Calculated properties

Formula	Space group	System	Functional	Remark	Calculated minimum direct band gap [eV]	lab value
K2SeBr6	Fm-3m	-	r²SCAN	-	2.250	-
wurtzite BeTe	-	-	GGA-PBE	doubtful: the cell isn't fully relaxed	3.388	BeTe (F-43m): smallest direct gap = 4.2 eV
hexagonal MoSSe	P-6m2	-	HSE06@PBE	-	1.403	-
trigonal In4GaAlAs6	P3m1	biaxial ε_∥ = +2.4%, (0001) plane	GGA-PBE	doubtful: the gap is so narrow that the bands may be crossed or inverted	0.143	-
monoclinic ordered Si2.5Ge0.5N4	Pm	+1.5% [100] uniaxial strain	GGA-PBEsol	-	4.054	-
rhombohedral BiAlO3	R3c	at 5 GPa	r²SCAN	-	3.415	-
monoclinic ordered Hf0.5Zr0.5O2	P21	biaxial ε_∥ = +3.6%, (010) plane	GLLB-SC	-	6.908	-
tetragonal TiO2	P42/nmc	lattice fixed to that of ZrO2	GGA-PBEsol	-	2.058	unstrained TiO2 (anatase, I41/amd): smallest direct gap = 3.5 eV
orthorhombic LiTaO3	Cmcm	-	GGA-PBE	-	3.805	LiTaO3 (R3c): smallest direct gap = 4.9 eV (298 K)
Sc2GeSb2Se7	P-3m1	-	HSEsol	-	0.719	-
monoclinic Al5InP4As2	Cm	-	PBE0@PBE	-	3.185	-
HfSe2	-	sheet	HSEsol	-	2.235	-
tetragonal ordered Hf0.75Ti0.25O2	P-42m	lattice fixed to that of Hf3ZrO8	B3LYP	-	5.378	-
monoclinic Ge3Hf3N8	C2	-	HSE06@PBE	-	2.940	-
zinc-blende GaN	-	uniaxial ε_[111] = +1.5%, ε_⊥ = 0	RPBE	-	1.685	unstrained GaN (cubic, F-43m): band gap = 3.23 eV (300 K)
monoclinic Ti3Se2O4	C2	biaxial ε_∥ = -1.5%, (001) plane	GGA-PBE	-	1.413	-